Computed values

Q: What does r²SCAN+rVV10 give for an O atom (in MoO2; bonded to Mo, and to 3 Co of the surface) of the adsorbed product of the step MoO2Cl* → MoO2* + Cl* (earlier: MoO2Cl2 dissociates at its bond to Cl) on clean Co(0001) (coverage 1.19 per nm²) (remark: the product may have lower forms)?
A: The O-Mo bond distance is 1.92 Å, the distance from O to the nearest surface Co atom is 1.99 Å, the distance from O to the farthest surface Co atom bonded to it is 2.08 Å and the height z (z = 0 at the top heavy atom of the adsorbate-free surface) is 1.4 Å.

Task: estimate the r2SCAN result for a suspended (111)-oriented film, 1.84 nm in thickness, of CoSi2 (Fm-3m) (18 atomic layers, both faces Si-terminated and cut 0.77 Å above the next Co layer, with 8.2 O atoms/nm² adsorbed in an ordered layer on the top face).
Answer: relaxed d_1,2 (top layer = 1) 0.754 Å, relaxed d_2,3 (top layer = 1) 0.825 Å and relaxed d_3,4 (top layer = 1) 1.470 Å

Task: estimate the rev-vdW-DF2 on r²SCAN+rVV10 geometries result for one W atom on free-standing single-layer 1H-MoS2 with a lone substitutional Nb on one Mo position (remark: the same calculation in r2SCAN+rVV10 missed its lab check; a lower state that displaces an atom of the sheet isn't counted).
Answer: binding energy at the most stable site, relative to the free atom (positive = bound) 4.61 eV and most favourable site energy, adatom on the perfect sheet taken as zero -2.48 eV

Task: estimate the LAK on r²SCAN geometries result for a Zn atom (neighbours O at 1.96, 1.96, 2.04 and 2.10 Å; H at 1.73 Å; nearest metal Zn at 2.85 Å; 1.73 Å from the defect) at interstitial H (charge 0; as H on metal; nearest metals Zn at 1.7 Å, Zn at 2.1 Å, Zn at 2.8 Å, Zn at 3.0 Å and Zn at 3.1 Å) in amorphous In-Zn oxide (In:Zn = 1:3) (remark: a learned potential made the glass; the structure isn't a minimum in HSE06; this form is never the stable one in HSE06).
Answer: local s spin magnetization inside the PAW sphere -0.009 electrons, p-orbital spin population in the atom's PAW sphere 0.015 electrons and d-orbital spin population in the atom's PAW sphere 0.088 electrons

Task: estimate the r²SCAN on HSE06 geometries result for F on O's site next to a vacancy of O in monoclinic ZrO2 (P21/c) (charge 0, spin 1/2, on the O site with 4 Zr at a mean 2.21 Å and the O site with 3 Zr at a mean 2.09 Å, about C1 symmetry, nucleus: Zr with 6 O at 2.04 to 2.31 Å, 3.33 Å from the atom with the most spin) (remark: hardly checked against measurements for such a metal; much of the isotropic part may be the PAW potential's error; the isotropic part is numerically unsure by about 3 MHz; the orbital term is left out, and may be large; the isotropic part lacks core polarization; in a test radical the isotropic part was over 25% off the all-electron value).
Answer: isotropic hyperfine parameter a for zirconium-91 8.46 MHz

Q: What does transition-state theory on HSE06-D3(BJ)//r²SCAN+rVV10 give for the reaction C2H5* → H* + C2H4(g) (β-hydride elimination; the group's β H atom goes to a surface As atom that is bonded to its site) at a threefold atom at the trench's edge and the dimer atom that it bears (Ga-C2H5 and bare As) on otherwise clean (001) surface of GaAs in the β2(2×4) structure (2.55 nm² cell) (remark: not checked against measurements; the products lie above the transition state)?
A: The log10[k(400 °C)/s⁻¹] is 2.6, the log10[k(550 °C)/s⁻¹] is 4.5 and the log10[k(700 °C)/s⁻¹] is 5.8.

Task: estimate the r²SCAN+rVV10 result for MoCl5 adsorbed on a full inhibitor layer of butanal (bound by butanal → C4H7O* + ½ H2; 3.8 per nm²), less one molecule per cell, on clean Ru(0001) (1.57 nm² cell) (remark: the inhibitors move aside, over an unknown barrier).
Answer: d_min(Cl_molecule–Ru_surface) 2.41 Å, d_min(Mo_molecule–Ru_surface) 2.34 Å, vertical distance of the precursor's Mo above the undisturbed layer's highest heavy atom -2.2 Å and net Bader charge on the adsorbed molecule -1.21 e

Q: What does r2SCAN give for N_O in amorphous In-Ga-Zn-O (In:Ga:Zn = 1:3:2) (at an O site originally bonded to Ga at 1.86 Å, Ga at 1.89 Å, In at 2.19 Å) (remark: a learned potential made the glass; not checked against measurements, and a related check on crystals missed; a single hole may be bound too weakly; one site in one model)?
A: The (0/-) charge transition level below the CBM is 1.33 eV and the (0/-) charge transition level above the VBM is 0.30 eV.